Simulation summary

tetragonal FeSrO4 (space group No. 88) by Boltzmann equation in r2SCAN (remark: without scattering by spins) -> r2SCAN anisotropy ratio (max/min) of the lattice thermal conductivity κ_L at 300 K 1.59, lowest directional κ_L at 300 K (r2SCAN) 1.42 W/mK, orientation-averaged phonon thermal conductivity at 300 K from r²SCAN Boltzmann transport calculations 1.98 W/mK
tetragonal SnNa8 (space group No. 139) by r2SCAN -> bulk modulus B 11 GPa
monoclinic Os2Y5O12 (space group No. 12) by r2SCAN -> volume per atom 13.1 Å^3/atom
rhombohedral Cr3ScMg2S8 (space group No. 166) by r2SCAN+rVV10 -> largest atomic magnetic moment 2.78 μ_B, μ_0M 0.00 T, energetic preference for ferromagnetism over the lowest-lying alternative ordering -3 meV per magnetic atom